Calculated properties

[optB86b-vdW] Ni: density of states at the Fermi level = 1.717 states/eV per atom, mean Fermi velocity ⟨vF⟩ = 2.794 10⁵ m/s, spin polarization P close to the Fermi level = -81.01 %, Voigt–Reuss–Hill shear modulus = 97.41 GPa, E_VRH = 253.4 GPa, elastic stiffness coefficient c11 = 292.1 GPa; vs observed: shear modulus = 77 GPa (approximate), Young's modulus = 199.5 GPa (293 K, unmagnetised, soft), C11 = 245 GPa (fcc)